compound	case	theory	remark	adsorption energy for molecular (undissociated) adsorption, negative if favorable [eV]
amorphous SiO2 with 4.1 OH per nm²	trichloro(cyclopentadienyl)hafnium adsorbed on a full inhibitor layer of acetic acid (bound by AcOH + OH* → C2H3O2* + H2O; 3.4 per nm²), less one molecule per cell,, 1.45 nm² cell	HSE06-D3(BJ)//r2SCAN+rVV10	not checked against measurements; one patch of a glass that a learned potential made; the slab has a lower form	-0.96